Simulation summary

CrIrSi2 (Pm-3m) by r2SCAN -> E_form -0.26 eV per atom
CGeZn (P1, #1) by r2SCAN -> mass per unit volume 5.04 g cm⁻³, energy relative to the most stable decomposition products 53 meV per atom, atomization energy per atom 4.27 eV per atom, N(EF) 0.11 per eV per atom
Ni3Mo8N12 (nickel molybdenum nitride) (C2/m, #12) by r2SCAN -> mass per unit volume 7.56 g cm⁻³, energy relative to the most stable decomposition products 45 meV per atom, atomization energy per atom 5.48 eV per atom, N(EF) 0.29 per eV per atom
ordered Na0.5Li0.5LuN4O12 (P1, #1) by G0W0@r²SCAN -> smallest vertical quasi-particle gap at the G₀W₀ level with an r²SCAN reference 7.98 eV, ΔEg (direct minus fundamental, G0W0 from r²SCAN) 0.00 eV